Computed values

[HSE06+D3] ZrSnS4 (space group No. 26): mean atomic volume = 23.7 Å³ per atom
[r2SCAN+rVV10] CrSeBr (space group Pmmn): minimum optical phonon frequency ω_min at the Γ point (imaginary modes negative) = 73.42 cm^-1
[LDA] MgSiPAs, (010)-oriented film, t_film ≈ 8 Å, surface ∥ parent {110}_tet, Bi replacing the outermost As: electron affinity = 4.27 eV
[PET-OMAD-S (machine-learned potential)] Ru2B3 (space group No. 194), Ga substitutional on B (6-fold site), 1/24 substitution: substitutional energy = 1.87 eV
[PBEsol] ScBN2 (space group No. 156): average high-frequency dielectric constant = 7.803, static refractive index n(0) averaged over directions = 2.793
[PBEsol] LaPt3Al2 (space group No. 63), neutral native La interstitial, 24-atom cell, μi = μi(pure element): formation enthalpy = 1.78 eV
[GW (G0W0@r2SCAN)] Cs2Li3GaO4 (space group Ibam), neutral Ga-on-Li antisite (site 1 of 2), 40-atom cell: calculated largest energy gap near the Fermi level = 3.685 eV, calculated electronic gap between occupied and empty levels = 3.685 eV
[HSE06] Rh2Ga2Ge (space group No. 164), (10-10) surface plane, slab thickness = 3.6 Å (remark: doubtful: it includes the strain energy of another functional's geometry): surface energy per unit area = 1.59 J/m^2
[MS1] GaAl2PSb2 (space group No. 44), (100) surface plane, slab thickness = 8.4 Å (remark: doubtful: it includes the strain energy of another functional's geometry): surface energy per unit area = 0.63 J/m^2
[rMS-RPBEl] ScNi2Cu4 (space group No. 139), (101) surface plane, slab thickness = 11.2 Å: workfunction = 4.47 eV
[PBEsol+DMFT] Pt6Ni5Si (space group No. 65), (010) surface plane, slab thickness = 11.5 Å: calculated band gap = 0.00 eV
[HSE06] AgCl (space group R3m), (11-20) surface, 8.4 Å film: electron affinity = 4.48 eV [measured: AgCl (Fm-3m): electron affinity 3 eV]
[PBEsol] TaV2Mn3 (space group No. 123): incompressibility = 258 GPa
[PBEsol] Pb2SSe (space group No. 65): Voigt–Reuss–Hill shear modulus = 31.43 GPa, Hill Young's modulus EH = 79.60 GPa, Hill-averaged Poisson ratio = 0.266
[r2SCAN+D3(BJ)-ATM] YSc3Al4N8 (space group No. 8), neutral vacant Sc site (site 3 of 3), 64-atom cell, μi = μi(pure element): formation enthalpy = 9.24 eV
[PET-MAD-S 1.6+D3(BJ) (machine-learned potential)] In2Ga2Se5Te (space group P1), neutral In interstitial, 30-atom cell, from the pure elements: formation enthalpy = 0.61 eV